We ran transition-state theory on HSE06-D3(BJ)//r²SCAN+rVV10 with a ωB97M-V cluster correction on the reaction AsH2C(CH3)3(g) → AsHC(CH3)3* + H* (dissociative adsorption) at the two atoms of one dimer (bare Si and bare Si) on H/Si(001)-(2×1), H-covered everywhere but the reaction site (surface cell area 2.36 nm²) (remark: r2SCAN+rVV10 missed its lab check on barriers) and found that its log10(k/s⁻¹) from the adsorbed state at 400 °C is 8.0, its log10(k/s⁻¹) from the adsorbed state at 600 °C is 9.1, its log10(k/s⁻¹) from the adsorbed state at 800 °C is 9.9 and its log10(k/s⁻¹) from the adsorbed state at 1000 °C is 10.4.
When the reaction NH2* + H* → NH3(g) (recombinative desorption) at two neighbouring top atoms (Al-NH2 and Ga-H) on H-terminated GaN(0001) apart from the reaction site (H-covered to 0.75 monolayer, 1.05 nm² periodic surface cell) is calculated with transition-state theory on HSE06-D3(BJ)//r²SCAN+rVV10 (remark: r2SCAN+rVV10 missed its lab check on barriers; the products lie above the transition state), the lg(k/s⁻¹) at 700 °C is 5.2, the lg(k/s⁻¹) at 900 °C is 6.5 and the lg(k/s⁻¹) at 1100 °C is 7.4.
We ran transition-state theory on ωB97M-V//r²SCAN+rVV10 on the reaction SiH3Cl(g) → SiH2Cl* + H* (dissociative adsorption; SiH2Cl goes to the Ge atom and H to the Si atom) at the two atoms of one dimer (bare Si and bare Ge) on otherwise H-covered Si(001)-2×1 (2.36 nm² cell) (remark: r2SCAN+rVV10 missed its lab check on barriers) and found that its log10(k/s⁻¹) from the adsorbed state at 800 °C is 10.9 and its log10(k/s⁻¹) from the adsorbed state at 1000 °C is 11.1.
When the etch step *Pt + *Br → PtBr(g) (the Pt is an adatom, and takes Br from the terrace) on Pt(111) with 0.9 Br/nm² on the terrace (surface unit cell of 1.07 nm²) is calculated with transition-state theory on rev-vdW-DF2//r²SCAN+rVV10 (remark: not checked against measurements; another form of the site takes a further ligand with no barrier; its electronic state is in doubt; the products lie above the transition state; the saddle may be that of another motion), the log10[k(25 °C)/s⁻¹] for crossing the barrier is 9.4, the log10[k(250 °C)/s⁻¹] for crossing the barrier is 10.8 and the log10[k(600 °C)/s⁻¹] for crossing the barrier is 11.6.
We ran transition-state theory on r²SCAN+rVV10 on the reaction N-H* + SiH3(NiPr2) → N-SiH3* + HNiPr2 (first ligand exchange) on β-Si3N4(0001) with 6.0 NH2 and 6.0 NH per nm² (1.50 nm² cell) (remark: this method missed its lab check on barriers) and found that its log10(k/s⁻¹) from the adsorbed state at 100 °C is -5.2, its log10(k/s⁻¹) from the adsorbed state at 200 °C is -1.5, its log10(k/s⁻¹) from the adsorbed state at 300 °C is 0.8 and its log10(k/s⁻¹) from the adsorbed state at 400 °C is 2.5.
We ran transition-state theory on rev-vdW-DF2//r²SCAN+rVV10 on the etch step (*O)2Si(OH)2 + H2O(g) + NH3(g) → (*O)Si(OH)3 + *OH + NH3(g) (H2O breaking the Si-O back bond, with NH3 as the proton's relay; once the site has reacted with 1 H2O) on amorphous SiO₂ surface bearing 4.1 OH per square nanometer (Si site, reactant r(Si-O) = 1.61, 1.63, 1.63, 1.63 Å, rupture of the 1.63 Å bond, A_cell = 1.45 nm²) (remark: r2SCAN+rVV10 missed its lab check on barriers; a higher saddle may lie on the way; one patch of a glass that a learned potential made; one site of one small amorphous model; the products lie above the transition state; the surface is metastable, as it has a lower form) and found that its log10(k/s⁻¹) for barrier crossing from the adsorbed state at 25 °C is -5.4, its log10(k/s⁻¹) for barrier crossing from the adsorbed state at 250 °C is 2.1 and its log10(k/s⁻¹) for barrier crossing from the adsorbed state at 600 °C is 6.1.
When the reaction H* + H* → H2(g) (recombinative desorption) at the two atoms of one dimer (Si-H and Si-H) on Si₀.₇₅Ge₀.₂₅(001) 2×1, H-covered, strained to Si, −1.0% (surface cell area 2.36 nm²) is calculated with transition-state theory on rev-vdW-DF2//r²SCAN+rVV10 (remark: r2SCAN+rVV10 missed its lab check on barriers; one random arrangement of the alloy), the lg(k/s⁻¹) at 400 °C is -4.8, the lg(k/s⁻¹) at 600 °C is -0.6, the lg(k/s⁻¹) at 800 °C is 2.0 and the lg(k/s⁻¹) at 1000 °C is 3.8.
When the reaction O-H* + (O)2Hf(NMe2)2* → (O)3Hf(NMe2)* + HNMe2 (later ligand exchange; following O-H* + Hf(NMe2)4 → O-Hf(NMe2)3* + HNMe2 and then O-H* + O-Hf(NMe2)3* → (O)2Hf(NMe2)2* + HNMe2; the grafted Hf is bonded to three O of the surface) on hydroxylated m-HfO₂(001) (7.6 bridging OH nm⁻²) (surface cell area 1.06 nm²) is calculated with transition-state theory on rev-vdW-DF2//r²SCAN+rVV10 (remark: r2SCAN+rVV10 missed its lab check on barriers; may be largely strain), the lg(k/s⁻¹) at 100 °C is 7.0, the lg(k/s⁻¹) at 200 °C is 8.4, the lg(k/s⁻¹) at 300 °C is 9.4 and the lg(k/s⁻¹) at 400 °C is 10.0.
When the reaction NH2* → NH* + H* (decomposition of an adsorbed fragment; the group's H moves to a surface C atom that is two bonds from its site) at two neighbouring top atoms (C-NH2 and bare C) on 4H-SiC(0001̄) that is otherwise covered with H (surface cell area 0.98 nm²) is calculated with transition-state theory on r²SCAN+rVV10 (remark: this method missed its lab check on barriers), the lg(k/s⁻¹) at 1100 °C is 9.0, the lg(k/s⁻¹) at 1350 °C is 9.7 and the lg(k/s⁻¹) at 1600 °C is 10.1.
When the reaction O-Ti(NMe2)3* + H2O → O-Ti(NMe2)2(OH)* + HNMe2 (co-reactant's ligand exchange; following O-H* + Ti(NMe2)4 → O-Ti(NMe2)3* + HNMe2; the grafted Ti is bonded to one O of the surface) on hydroxylated anatase TiO₂(001) (4.7 terminal OH nm⁻²) (surface cell area 1.28 nm²) is calculated with transition-state theory on RPBE//r²SCAN+rVV10 (remark: r2SCAN+rVV10 missed its lab check on barriers; a barrierless path may exist; a higher saddle may lie on the way; a lower path may exist), the log10(k/s⁻¹) from the adsorbed state at 300 °C is 3.3.
When the reaction As (second layer) + Ge (top layer) → As (top layer) + Ge (second layer) (direct exchange between the top two layers; the two bonded atoms swap places directly, with no adatom or vacancy to help) on adsorbate-free Ge-terminated Si(001) surface with 2×1 periodicity (surface cell area 2.36 nm²) is calculated with transition-state theory on HSE06-D3(BJ)//r²SCAN+rVV10 (remark: not checked against measurements; its electronic state is in doubt), the lg(k/s⁻¹) at 400 °C is 0.7, the lg(k/s⁻¹) at 600 °C is 3.6, the lg(k/s⁻¹) at 800 °C is 5.4 and the lg(k/s⁻¹) at 1000 °C is 6.6.
When the reaction Cl* + H* → HCl(g) (recombinative desorption) at the two atoms of one dimer (Si-Cl and Si-H) on otherwise clean (2×1)-Si(001) with a lone Sn atom right below the active site (surface cell area 2.36 nm²) is calculated with transition-state theory on HSE06-D3(BJ)//r²SCAN+rVV10 (remark: r2SCAN+rVV10 missed its lab check on barriers; the products lie above the transition state; the saddle may be that of another motion), the lg(k/s⁻¹) at 400 °C is -4.1, the lg(k/s⁻¹) at 600 °C is 0.2, the lg(k/s⁻¹) at 800 °C is 2.9 and the lg(k/s⁻¹) at 1000 °C is 4.7.
We ran transition-state theory on rev-vdW-DF2//r²SCAN+rVV10 on the reaction C-H* + MoO2Cl2 → C-MoO2Cl* + HCl (ligand exchange on a hydrogen-ended surface) on diamond(111), with one H on each top C atom (surface cell area 0.88 nm²) (remark: not checked against measurements) and found that its log10(k/s⁻¹) from the adsorbed state at 300 °C is -16.7 and its log10(k/s⁻¹) from the adsorbed state at 400 °C is -12.3.
When the etch step *AlBr + *Br → AlBr2(g) (the Al is an adatom, and takes Br from the terrace) on Al(111) with 0.9 Br/nm² on the terrace (surface unit cell of 1.10 nm²) is calculated with transition-state theory on rev-vdW-DF2//r²SCAN+rVV10 (remark: not checked against measurements; the products lie above the transition state; the saddle may be that of another motion), the log10[k(25 °C)/s⁻¹] for crossing the barrier is 11.8, the log10[k(250 °C)/s⁻¹] for crossing the barrier is 12.1 and the log10[k(600 °C)/s⁻¹] for crossing the barrier is 12.2.
When the reaction N-AlMe(OiPr)* + NH3 → N-Al(NH2)(OiPr)* + CH4 (co-reactant's ligand exchange; following N-H* + AlMe2(OiPr) → N-AlMe(OiPr)* + CH4; the grafted Al is bonded to one N and one NH2 of the surface) on AlN(10-10), with one NH2 on each top Al and one H on each top N (0.93 nm² cell) is calculated with transition-state theory on r²SCAN+rVV10 (remark: this method missed its lab check on barriers; a lower path may exist), the log10(k/s⁻¹) from the adsorbed state at 300 °C is -4.7 and the log10(k/s⁻¹) from the adsorbed state at 400 °C is -2.0.
We ran transition-state theory on RPBE//r²SCAN+rVV10 on the reaction N2H4 → NHNH2* + H* (dissociative adsorption) on clean Ru(0001) (surface cell area 1.01 nm²) (remark: r2SCAN+rVV10 missed its lab check on barriers) and found that its log10(k/s⁻¹) from the adsorbed state at 100 °C is 3.9, its log10(k/s⁻¹) from the adsorbed state at 200 °C is 5.9, its log10(k/s⁻¹) from the adsorbed state at 300 °C is 7.2 and its log10(k/s⁻¹) from the adsorbed state at 400 °C is 8.1.
We ran transition-state theory on ωB97M-V//r²SCAN+rVV10 on the reaction O-H* + O-MoF5* → (O)2MoF4* + HF (later ligand exchange; following O-H* + MoF6 → O-MoF5* + HF; the grafted Mo is bonded to one O of the surface) on hydroxylated α-Al₂O₃(0001) surface (15.3 bridging OH nm⁻²) (surface cell area 1.37 nm²) (remark: r2SCAN+rVV10 missed its lab check on barriers; a higher saddle may lie on the way; a lower path may exist) and found that its lg(k/s⁻¹) at 100 °C is -8.3, its lg(k/s⁻¹) at 200 °C is -4.1, its lg(k/s⁻¹) at 300 °C is -1.4 and its lg(k/s⁻¹) at 400 °C is 0.6.
We ran transition-state theory on RPBE//r²SCAN+rVV10 on the reaction Si (adatom) + Ga (top layer) → Si (top layer) + Ga (adatom) (an adatom's exchange into the top layer) on GaN(112̄0) surface without adsorbates (surface cell area 1.14 nm²) (remark: not checked against measurements; its electronic state is in doubt) and found that its lg(k/s⁻¹) at 700 °C is 8.5, its lg(k/s⁻¹) at 900 °C is 9.3 and its lg(k/s⁻¹) at 1100 °C is 9.8.
When the reaction C2H5* + H* → C2H6(g) (recombinative desorption) at two bonded surface atoms (Ga-C2H5 and N-H) on otherwise adsorbate-free GaN(112̄0) surface (surface cell area 1.14 nm²) is calculated with transition-state theory on RPBE//r²SCAN+rVV10 (remark: r2SCAN+rVV10 missed its lab check on barriers), the lg(k/s⁻¹) at 700 °C is 3.7, the lg(k/s⁻¹) at 900 °C is 5.4 and the lg(k/s⁻¹) at 1100 °C is 6.5.
We ran transition-state theory on r²SCAN+rVV10 on the reaction O-H* + AlMe2(OiPr) → O-AlMe(OiPr)* + CH4 (first ligand exchange) on hydroxylated m-ZrO₂(001) (7.5 bridging OH nm⁻²) (surface cell area 1.07 nm²) (remark: this method missed its lab check on barriers) and found that its log10(k/s⁻¹) from the adsorbed state at 100 °C is 4.1, its log10(k/s⁻¹) from the adsorbed state at 200 °C is 5.9, its log10(k/s⁻¹) from the adsorbed state at 300 °C is 7.1 and its log10(k/s⁻¹) from the adsorbed state at 400 °C is 7.9.
When the etch step *Mo + *I → MoI(g) (the Mo is an adatom, and takes I from the terrace) on Mo(110) with 0.9 I/nm² on the terrace (surface unit cell of 1.12 nm²) is calculated with transition-state theory on RPBE//r²SCAN+rVV10 (remark: not checked against measurements; the products lie above the transition state), the log10[k(25 °C)/s⁻¹] for crossing the barrier is 8.3, the log10[k(250 °C)/s⁻¹] for crossing the barrier is 10.1 and the log10[k(600 °C)/s⁻¹] for crossing the barrier is 11.0.
We ran transition-state theory on rev-vdW-DF2//r²SCAN+rVV10 on the reaction H* + H* → H2(g) (recombinative desorption) at neighbouring atoms of two dimers in one row (Si-H and Si-H) on H-covered Si(001)-(2×1) having one Ga atom as the nearest non-bonded neighbour of the reaction site among equivalent top-layer sites (no H on Ga, 2.36 nm² surface cell) (remark: r2SCAN+rVV10 missed its lab check on barriers) and found that its lg(k/s⁻¹) at 400 °C is -1.0, its lg(k/s⁻¹) at 600 °C is 2.5, its lg(k/s⁻¹) at 800 °C is 4.7 and its lg(k/s⁻¹) at 1000 °C is 6.2.
When the ligand transfer O* + TiF4 → O-TiF3* + F*, which hands F to a top In atom (originally bonded to 5 O) on bare bixbyite In2O3(111) (1.78 nm² cell) is calculated with transition-state theory on ωB97M-V//r²SCAN+rVV10 (remark: not checked against measurements; a higher saddle may lie on the way; the ligand ends on another atom), the log10(k/s⁻¹) from the adsorbed state at 150 °C is 8.0, the log10(k/s⁻¹) from the adsorbed state at 250 °C is 9.1 and the log10(k/s⁻¹) from the adsorbed state at 350 °C is 9.9.
When the reaction Zn (adatom) + In (top layer) → Zn (top layer) + In (adatom) (an adatom's exchange into the top layer) on InN(112̄0) surface without adsorbates (surface cell area 1.40 nm²) is calculated with transition-state theory on r²SCAN+rVV10 (remark: not checked against measurements), the lg(k/s⁻¹) at 400 °C is 3.6, the lg(k/s⁻¹) at 550 °C is 5.3 and the lg(k/s⁻¹) at 700 °C is 6.4.
We ran transition-state theory on rev-vdW-DF2//r²SCAN+rVV10 on the reaction O-TiCl3* + H2O → O-TiCl2(OH)* + HCl (co-reactant's ligand exchange; following O-H* + TiCl4 → O-TiCl3* + HCl; the grafted Ti is bonded to one O and one OH of the surface) on amorphous InGaZnO4 with 6.9 OH per nm² (1.16 nm² cell) (remark: r2SCAN+rVV10 missed its lab check on barriers; one patch of a glass that a learned potential made; the products lie above the transition state) and found that its log10(k/s⁻¹) from the adsorbed state at 300 °C is 7.9 and its log10(k/s⁻¹) from the adsorbed state at 400 °C is 8.7.